DFT results

crystal, system, method, remark, result
IrO(chd)* → Ir(chd)* + O* over the Ir(111) slab, "chd: 1,3-cyclohexadiene", harmonic transition-state theory on optB88-vdW//rev-vdW-DF2, "the same calculation in rev-vdW-DF2 missed its lab check on barriers; an adsorbate's ring lies on the surface, and has nearly left its metal", log10 k_fwd (s⁻¹) at 200 °C 10.1; log10 k_fwd (s⁻¹) at 300 °C 10.7; log10 k_fwd (s⁻¹) at 400 °C 11.2
the reaction Ru(chd)(CO)* → Ru(chd)* + CO* on Ru(0001), "chd: 1,3-cyclohexadiene", harmonic transition-state theory on RPBE//rev-vdW-DF2, "an adsorbate's ring lies on the surface, and has nearly left its metal", log10 k_fwd (s⁻¹) at 200 °C 13.0; log10 k_fwd (s⁻¹) at 300 °C 13.1; log10 k_fwd (s⁻¹) at 400 °C 13.1
MeCpH* → MeCp* + H* on Rh(100), MeCpH: 1-methylcyclopentadiene, harmonic transition-state theory on r2SCAN+rVV10//rev-vdW-DF2, the same calculation in rev-vdW-DF2 missed its lab check on barriers, log10 k_fwd (s⁻¹) at 200 °C 12.0; log10 k_fwd (s⁻¹) at 300 °C 12.1; log10 k_fwd (s⁻¹) at 400 °C 12.3; base-10 logarithm of the per-site reverse rate constant in s⁻¹ at 300 °C and unit coverages 3.5; log₁₀ of the surface reaction probability per collision from the gas phase at 300 °C 0.0
the reaction CH3N* → CH3* + N* on Al-terminated NiAl(100), -, harmonic transition-state theory on r2SCAN+rVV10//rev-vdW-DF2, the same calculation in rev-vdW-DF2 missed its lab check on barriers, log10 k_fwd (s⁻¹) at 200 °C -2.6; log10 k_fwd (s⁻¹) at 300 °C 0.3; log10 k_fwd (s⁻¹) at 400 °C 2.4; base-10 logarithm of the per-site reverse rate constant in s⁻¹ at 300 °C and unit coverages -11.4
surface reaction MoOCl3(ads) + Zn(ads) → MoOCl2(ads) + ZnCl(ads) on Mo(110) bearing 14.3 preadsorbed Zn per nm², 1.12 nm² surface supercell, harmonic transition-state theory on r2SCAN+rVV10//rev-vdW-DF2, "the same calculation in rev-vdW-DF2 missed its lab check on clean surfaces' barriers; a lower minimum lies just before the saddle; may be too fast, as any rise to the separated fragments isn't counted", base-10 logarithm of the per-site forward rate constant in s⁻¹ at 200 °C and unit coverages 13.0; base-10 logarithm of the per-site forward rate constant in s⁻¹ at 300 °C and unit coverages 13.1; base-10 logarithm of the per-site forward rate constant in s⁻¹ at 400 °C and unit coverages 13.1
the reaction SiH2I2* → SiH2I* + I* on Co/Si-terminated CoSi2(110), -, harmonic transition-state theory on RPBE//rev-vdW-DF2, it probably has a faster way to split, log10 k_fwd (s⁻¹) at 200 °C 9.1; log10 k_fwd (s⁻¹) at 300 °C 9.7; log10 k_fwd (s⁻¹) at 400 °C 10.2; base-10 logarithm of the per-site reverse rate constant in s⁻¹ at 300 °C and unit coverages 0.9; log₁₀ of the surface reaction probability per collision from the gas phase at 300 °C -8.0